Computed values

the reaction cymene* + O* → cyclo[C(C(CH3)2)CHCHC(CH3)CHCH]* + OH* on Ru(0001), cymene: p-cymene / harmonic transition-state theory on RPBE//rev-vdW-DF2 / base-10 logarithm of the per-site forward rate constant in s⁻¹ at 200 °C and unit coverages: 1.4 / base-10 logarithm of the per-site forward rate constant in s⁻¹ at 300 °C and unit coverages: 3.6 / base-10 logarithm of the per-site forward rate constant in s⁻¹ at 400 °C and unit coverages: 5.0 / log10(k_rev/s⁻¹) at 300 °C, per site at unit coverages: 5.8
elementary step CHCN* + * → CH* + CN* on Mo(110) / harmonic transition-state theory on r²SCAN+rVV10//rev-vdW-DF2 (remark: the same calculation in rev-vdW-DF2 missed its lab check on barriers) / log10 of the forward rate constant in s⁻¹ at 200 °C: 8.8 / log10 of the forward rate constant in s⁻¹ at 300 °C: 9.6 / log10 of the forward rate constant in s⁻¹ at 400 °C: 10.2 / log10(k_rev/s⁻¹) at 300 °C, per site at unit coverages: -0.2